* tetragonal (P42/nmc) HfO2 with Ga on 12.5% of the cation sites and Nb on 12.5% of the cation sites, stress-free, one quasi-random Hf24Ga4Nb4O64 cell: HSE06 (remark: the same calculation in r2SCAN+rVV10 missed its lab check; the tetragonal cell is distorted, and is tetragonal only on average; the cell is held, and may deform if free; linear only in small fields) mean static dielectric constant at fixed strain 36.5, smallest principal component of the clamped static dielectric tensor 17.5, intermediate principal static dielectric constant at constant strain 41.4, greatest principal value of the static relative permittivity tensor at zero strain change 50.7
* rutile-type TiO2 with 7 Sn substituted for Ti per 8 formula units, one quasi-random cell, stress-free, space group Immm, the ideal rutile cell's axes a ≤ b, single domain at 0 K and fixed strain: PBEsol (remark: the same calculation in r2SCAN+rVV10 missed its lab check; undoped rutile TiO2 comes out much too soft) mean static relative permittivity 17.5, static relative permittivity along the a axis 19.1, b-axis static k value 19.1, static permittivity parallel to the c axis 14.5
* Hf0.5Zr0.5O2 in the polar orthorhombic Pca2_1 structure with Al replacing 6.25% and Gd replacing 6.25% of the cations, charge-balanced by vacancies on 3.12% of the O sites, stress-free, one quasi-random Hf14Zr14Al2Gd2O62 cell: PBEsol (remark: linear only in small fields) mean static dielectric constant at fixed strain 27.8, static dielectric constant for E ∥ a (long axis), clamped cell 21.5, κ along b (static, fixed strain) 27.9, static dielectric constant along the polar c axis at fixed strain 34.0
* Hf0.5Zr0.5O2:Mg (Pca2₁, 6.25% cation-site substitution, 3.12% of O sites vacant for charge balance), (111) film at 0% biaxial strain, one quasi-random Hf15Zr15Mg2O62 cell: PBEsol (remark: not checked against measurements) mean static dielectric constant at fixed strain 24.3, static relative permittivity ε_r along the film normal at constant strain 24.8, mean optical dielectric constant 5.16, static dielectric constant for E ∥ a (long axis), clamped cell 20.8, κ along b (static, fixed strain) 25.5, static dielectric constant along the polar c axis at fixed strain 26.6
* Hf0.5Zr0.5O2 with the monoclinic P21/c structure, Gd acceptors on 12.5% of the cation sublattice, O-site vacancies (3.12%) providing charge compensation, clamped to the polar phase's (111) plane at +2% biaxial strain, in its own lowest orientation, one quasi-random Hf14Zr14Gd4O62 cell: LDA (remark: not checked against measurements) mean static dielectric constant at fixed strain 19.3, static relative permittivity perpendicular to the film plane, strain held fixed, long axis inclined about 55° and twofold axis about 55° to the normal, the normal within the obtuse monoclinic angle 19.5, mean optical dielectric constant 5.15, smallest principal component of the clamped static dielectric tensor 17.0, intermediate principal static dielectric constant at constant strain 19.9, greatest principal value of the static relative permittivity tensor at zero strain change 20.9
* monoclinic (P21/c) HfO2 with La on 12.5% and Ce on 6.25% of cation sites and compensating vacancies on 3.12% of O sites, stress-free, one quasi-random Hf26La4Ce2O62 cell: PBEsol mean static dielectric constant at fixed strain 21.2, smallest principal component of the clamped static dielectric tensor 18.2, intermediate principal static dielectric constant at constant strain 22.1, greatest principal value of the static relative permittivity tensor at zero strain change 23.2
* HfO2:Ca (Pca2₁, 6.25% cation-site substitution, 3.12% of O sites vacant for charge balance), (001) film at 0% biaxial strain, one quasi-random Hf30Ca2O62 cell: LDA (remark: not checked against measurements) mean static dielectric constant at fixed strain 20.8, static relative permittivity ε_r along the film normal at constant strain 21.7, mean optical dielectric constant 5.02, static dielectric constant for E ∥ a (long axis), clamped cell 18.8, κ along b (static, fixed strain) 21.9, static dielectric constant along the polar c axis at fixed strain 21.7
* tetragonal (P42/nmc) ZrO2 with Al on 6.25% of the cation sites, Y on 6.25% of the cation sites and compensating vacancies on 3.12% of the O sites, stress-free, one quasi-random Zr28Al2Y2O62 cell: r²SCAN+rVV10 (remark: this method missed its lab check) mean static dielectric constant at fixed strain 32.5, smallest principal component of the clamped static dielectric tensor 26.0, intermediate principal static dielectric constant at constant strain 33.1, greatest principal value of the static relative permittivity tensor at zero strain change 38.3
* ZrO2 with the monoclinic P21/c structure, Be acceptors on 3.12% of the cation sublattice, O-site vacancies (1.56%) providing charge compensation, stress-free, one quasi-random Zr31BeO63 cell: r2SCAN mean static dielectric constant at fixed strain 19.7, smallest principal component of the clamped static dielectric tensor 16.4, intermediate principal static dielectric constant at constant strain 20.9, greatest principal value of the static relative permittivity tensor at zero strain change 21.9
* (Y, Ta) co-doped monoclinic Hf0.5Zr0.5O2 (P21/c) with 6.25% Y and 6.25% Ta on the cation sites, clamped to the polar phase's (001) plane at -2% biaxial strain, in its own lowest orientation, one quasi-random Hf14Zr14Y2Ta2O64 cell: PBEsol (remark: not checked against measurements) mean static dielectric constant at fixed strain 18.8, ε_⊥ at constant strain (long axis ∥ film normal, twofold axis in the film plane) 15.9, mean optical dielectric constant 5.18, smallest principal component of the clamped static dielectric tensor 15.6, intermediate principal static dielectric constant at constant strain 19.9, greatest principal value of the static relative permittivity tensor at zero strain change 20.9
* anatase-phase TiO2 with 1 Ti replaced by Zn and 2 O replaced by F in a cell of 8 formula units, lowest arrangement found, stress-free, space group P-42m, the ideal anatase cell's axes a ≤ b, single domain at 0 K and fixed strain: PBEsol (remark: the same calculation in r2SCAN+rVV10 missed its lab check) mean static relative permittivity 50.1, static relative permittivity along the a axis 62.4, b-axis static k value 62.4, static permittivity parallel to the c axis 25.5
* tetragonal P42/nmc phase of ZrO2 with Gd (6.25% of cation sites) and Ga (6.25% of cation sites), charge-balanced by vacancies on 3.12% of the O sublattice, stress-free, one quasi-random Zr28Gd2Ga2O62 cell: r2SCAN (remark: the same calculation in r2SCAN+rVV10 missed its lab check) mean static dielectric constant at fixed strain 32.5, smallest principal component of the clamped static dielectric tensor 29.3, intermediate principal static dielectric constant at constant strain 30.8, greatest principal value of the static relative permittivity tensor at zero strain change 37.5
* P21/c ZrO2 with N substituting on 3.12% of anion sites, charge-balanced by O vacancies at 1.56% site concentration, clamped to the polar phase's (111) plane at 0% biaxial strain, in its own lowest orientation, Zr32O61N2 cell: PBEsol (remark: not checked against measurements; the monoclinic phase is strongly distorted) mean static dielectric constant at fixed strain 26.7, out-of-plane static dielectric constant at constant strain, long axis about 55° and twofold axis about 55° off the film normal, the normal lying in its acute angle 25.2, mean optical dielectric constant 5.41, smallest principal component of the clamped static dielectric tensor 18.8, intermediate principal static dielectric constant at constant strain 26.5, greatest principal value of the static relative permittivity tensor at zero strain change 34.9
* HfO2 with the monoclinic P21/c structure, Cr acceptors on 12.5% of the cation sublattice, O-site vacancies (3.12%) providing charge compensation, stress-free, one quasi-random Hf28Cr4O62 cell: PBEsol (remark: the gap is narrow, which makes responses unsure) mean static dielectric constant at fixed strain 17.6, smallest principal component of the clamped static dielectric tensor 15.1, intermediate principal static dielectric constant at constant strain 18.4, greatest principal value of the static relative permittivity tensor at zero strain change 19.4
* (Al, V) co-doped monoclinic HfO2 (P21/c) with 3.12% Al and 3.12% V on the cation sites, stress-free, one quasi-random Hf30AlVO64 cell: PBEsol mean static dielectric constant at fixed strain 20.8, smallest principal component of the clamped static dielectric tensor 15.8, intermediate principal static dielectric constant at constant strain 21.2, greatest principal value of the static relative permittivity tensor at zero strain change 25.4
* monoclinic (P21/c) ZrO2 with Ce on 6.25% of the cation sites, clamped to the polar phase's (001) plane at +1% biaxial strain, in its own lowest orientation, one quasi-random Zr30Ce2O64 cell: LDA (remark: not checked against measurements) mean static dielectric constant at fixed strain 20.9, ε_⊥ at constant strain (long axis ∥ film normal, twofold axis in the film plane) 17.3, mean optical dielectric constant 5.47, smallest principal component of the clamped static dielectric tensor 17.1, intermediate principal static dielectric constant at constant strain 22.2, greatest principal value of the static relative permittivity tensor at zero strain change 23.5